r2SCAN+rVV10 predicts that Rb3InS3 [No. 12] has a nearest-neighbour In–S distance of 2.42 Å and a nearest-neighbour Rb–S distance of 3.15 Å.
r2SCAN + SOC predicts that electron carriers in TaS4 [No. 15] (remark: The undoped crystal's own electrons and holes change the coefficient by 10 μV/K or more up to 10¹⁸ per cm³ at 600 K and up to 10¹⁹ at 900 K, and the second set's often at heavier doping and lower temperature too. Those values hang on the gap, and on giving electrons and holes the same relaxation time. r2SCAN usually makes a gap too narrow. HSE06 gives these bands a gap of 1.29 eV) has a Seebeck coefficient α for a doping density of 1e+18/cm³ at 300 K of -519 μV/K, a Seebeck coefficient α for a doping density of 1e+19/cm³ at 300 K of -324 μV/K, a Seebeck coefficient α for a doping density of 1e+20/cm³ at 300 K of -149 μV/K and a Seebeck coefficient α for a doping density of 1e+21/cm³ at 300 K of -53 μV/K.
r2SCAN+rVV10 and r2SCAN predicts that GeAsSe [No. 12] has a Fröhlich electron-phonon coupling parameter for holes of 0.198, a polaron binding energy for holes of 6.0 meV, a hole polaron effective mass of 0.45 m_0 and an average longitudinal optical (LO) phonon energy of 29 meV.
r²SCAN gives CaAg2F8 [No. 97] (at 300 K) a κL along a in a single 100 nm grain of 1.2 W m⁻¹ K⁻¹, a phonon thermal conductivity in the b direction inside one 100 nm grain of 1.2 W m⁻¹ K⁻¹ and a κL ∥ c (within one 100 nm grain) of 1.4 W m⁻¹ K⁻¹.
r²SCAN predicts that Ti3GaN [No. 63] has a resistivity at 300 K with current parallel to a of 16 μΩ cm, a b-axis resistivity at 300 K of 100 μΩ cm and a c-axis resistivity at 300 K of 38 μΩ cm.
HSE06 + SOC predicts that p-type transport in famatinite Cu3SbS4 has a Seebeck coefficient α for a doping density of 1e+18/cm³ at 600 K of 156 μV/K, a Seebeck coefficient α for a doping density of 1e+19/cm³ at 600 K of 440 μV/K and a Seebeck coefficient α for a doping density of 1e+20/cm³ at 600 K of 268 μV/K.
r²SCAN gives LaRuRhGa2 [No. 119] an electron-phonon resistivity at 300 K of 54.0 μΩ cm.
r2SCAN+U predicts that ZnMnO2 [No. 122] (at 300 K) has a median phonon mean free path for heat conduction of 97 nm, a median heat-carrier speed of 2.9 km s⁻¹ and a τ_median of heat-conducting phonons of 31 ps.